Simulation summary

crystal	case	method	remark	result
a parallel bilayer of GaSe sliding from AbbA BccB to AbbA CaaC stacking	under a vertical pressure of 1 GPa, sites lettered from the bottom, anions in capitals	r2SCAN+rVV10	not checked against measurements	cell parameter a (kept at the isolated-layer value) 3.751 Å; electrostatic potential step change (top − bottom, in vacuum) 51.9 mV; switchable 2D polarisation (half the magnitude of the change in vertical dipole per unit area) 0.230 pC/m; interlayer sliding barrier 22.28 meV per unit cell; sliding barrier per area ΔE/A 1.828 meV/Å²; 2D elastic coefficient C11 for an individual layer 84.3 N/m
a bilayer of SnSSe (Se-Sn-S from the bottom) on SnSe2 sliding from AbC AcB to AbC BaC stacking	sites lettered from the bottom, anions in capitals, strained to a common lattice	r2SCAN+rVV10	not checked against measurements	unit cell length a 3.774 Å; SnSe₂ layer biaxial strain -1.08 %; biaxial strain, SnSSe layer with Se-Sn-S ordering from the bottom 1.02 %; lone-SnSSe-layer potential step magnitude on this lattice 0.300 V; electrostatic potential step change (top − bottom, in vacuum) -17.3 mV; switchable 2D polarisation (half the magnitude of the change in vertical dipole per unit area) 0.077 pC/m
ZrSSe/ZrS₂ heterobilayer (ZrSSe on top, ordered S-Zr-Se from the bottom) under interlayer sliding from AbC AbC to AbC BcA stacking	sites labeled bottom to top, uppercase for anions and lowercase for cations, strained to the same lattice parameter	optB86b-vdW	not checked against measurements	unit cell length a 3.680 Å; electrostatic potential step change (top − bottom, in vacuum) -6.3 mV; switchable 2D polarisation (half the magnitude of the change in vertical dipole per unit area) 0.028 pC/m
bilayer of SnSSe (Se-Sn-S from the bottom) on SnSSe (S-Sn-Se from the bottom) sliding from AbC AbC to AbC BcA stacking	atomic planes listed from the bottom, A/B/C for anions and a/b/c for cations	optB86b-vdW	not checked against measurements	cell parameter a (kept at the isolated-layer value) 3.751 Å
a bilayer of MoSiGeN4 (N-Ge-N-Mo-N-Si-N from the bottom) on MoSi2N4 sliding from AbBcBbA BaAcAaB to AbBcBbA CbBaBbC stacking	sites lettered from the bottom, anions in capitals, strained to a common lattice	optB86b-vdW	not checked against measurements	unit cell length a 2.927 Å; electrostatic potential step change (top − bottom, in vacuum) -86.3 mV; switchable 2D polarisation (half the magnitude of the change in vertical dipole per unit area) 0.382 pC/m; peak interlayer shear stress (out of AbBcBbA BaAcAaB stacking) 1021 MPa
a parallel bilayer of CdI2-type ZnCl2 sliding from AbC AbC to AbC BcA stacking	sites lettered from the bottom, anions in capitals	r2SCAN+rVV10	-	cell parameter a (kept at the isolated-layer value) 3.526 Å
bilayer of HfSSe (S-Hf-Se from the bottom) sliding from AbC AbC to AbC BcA stacking	atomic planes listed from the bottom, A/B/C for anions and a/b/c for cations	r2SCAN+rVV10	-	cell parameter a (kept at the isolated-layer value) 3.687 Å
In₂S₃ bilayer (α-In₂Se₃ type) with the upper layer fourfold side down on the lower layer fourfold side up, sliding from AcBbA BcCaB to AcBbA CaAbC	out-of-plane pressure of 4 GPa, stacking labeled bottom to top, anions in uppercase	optB86b-vdW	not checked against measurements; a layer's own planes slip at some shifts, so it may keep its form only by symmetry	cell parameter a (kept at the isolated-layer value) 3.882 Å; electrostatic potential step change (top − bottom, in vacuum) -42.9 mV; switchable 2D polarisation (half the magnitude of the change in vertical dipole per unit area) 0.190 pC/m
a 4-layer stack of GaS in AbbA BccB CbbC BccB stacking	sites lettered from the bottom, anions in capitals	optB86b-vdW	not checked against measurements	cell parameter a (kept at the isolated-layer value) 3.592 Å; electrostatic potential difference (vacuum above minus vacuum below) -16.2 mV; 2D polarization P_z (+z upward, normal to the layers) -0.143 pC/m
bilayer of GaSe-type In2SeTe (Te-In-In-Se from the bottom) on GaSe-type In2SeTe (Se-In-In-Te from the bottom) sliding from AbbA BaaB to AbbA CbbC stacking	atomic planes listed from the bottom, A/B/C for anions and a/b/c for cations	rev-vdW-DF2	not checked against measurements	cell parameter a (kept at the isolated-layer value) 4.183 Å
Al₂Te₃ analogue of monolayer α-In₂Se₃	relaxed from a polar starting structure with the fourfold-coordinated metal at the bottom and the sixfold-coordinated one on top	r2SCAN+rVV10	-	unit cell length a 4.086 Å
ZrSSe (Se-Zr-S from the bottom) on ZrSe₂ bilayer sliding from AbC AcB to AbC BaC stacking	sites labeled bottom to top, uppercase for anions and lowercase for cations, strained to the same lattice parameter	DFT (LDA)	not checked against measurements	unit cell length a 3.682 Å
a bilayer of GaSe-type GaInSe2 (Se-In-Ga-Se from the bottom) on ZrSe2 sliding from AbC AccA to AbC BaaB stacking	sites lettered from the bottom, anions in capitals, strained to a common lattice	rev-vdW-DF2	not checked against measurements	unit cell length a 3.834 Å; electrostatic potential step change (top − bottom, in vacuum) -85.7 mV; switchable 2D polarisation (half the magnitude of the change in vertical dipole per unit area) 0.379 pC/m
a 5-layer stack of InSe in AbbA CaaC AbbA BccB CaaC stacking	sites lettered from the bottom, anions in capitals	r2SCAN+rVV10	-	cell parameter a (kept at the isolated-layer value) 4.005 Å
bilayer of PtSSe (Se-Pt-S from the bottom) on PtSSe (S-Pt-Se from the bottom) sliding from AbC AcB to AbC BaC stacking	atomic planes listed from the bottom, A/B/C for anions and a/b/c for cations	optB86b-vdW	not checked against measurements	cell parameter a (kept at the isolated-layer value) 3.625 Å; electrostatic potential step change (top − bottom, in vacuum) -165.4 mV; switchable 2D polarisation (half the magnitude of the change in vertical dipole per unit area) 0.732 pC/m; 2D elastic coefficient C11 for an individual layer 77.1 N/m; 2D elastic coefficient C12 for an individual layer 21.2 N/m
a bilayer of WSSe (S-W-Se from the bottom) on WSSe (Se-W-S from the bottom) sliding from AbA BcB to AbA CaC stacking	under a vertical pressure of 2 GPa, sites lettered from the bottom, anions in capitals	optB86b-vdW	not checked against measurements	cell parameter a (kept at the isolated-layer value) 3.232 Å; electrostatic potential step change (top − bottom, in vacuum) 200.6 mV; switchable 2D polarisation (half the magnitude of the change in vertical dipole per unit area) 0.888 pC/m; 2D elastic coefficient C11 for an individual layer 138.3 N/m; 2D elastic coefficient C12 for an individual layer 26.7 N/m